Within PBEsol, Bi3SbO2Se4 (Cm) is found to have a ΔHf of -0.62 eV/atom. BaIrTe (P-6m2) was studied in PBEsol, where its ΔHf equals -0.63 eV/atom. RbLi2O3 (Imm2) was studied in vdW-DF2, where its ΔHf equals -1.50 eV/atom. Within PET-OMat-S (machine-learned potential), Zr5Mo (C2/m) is found to have a ΔHf of 0.01 eV/atom. Within MACE-MPA-0 (machine-learned potential), RuAgZn2 (P4/mmm) is found to have a ΔHf of -0.03 eV/atom. ordered SnS0.2Se0.6Te0.2 (R3m) was studied in PBEsol, where its ΔHf equals -0.42 eV/atom. Within HSE06, Ga3AlP2Bi2 (R3m) is found to have a ΔHf of -0.16 eV/atom. Within r2SCAN, B4AsSb3 (R3m) is found to have a ΔHf of 0.26 eV/atom.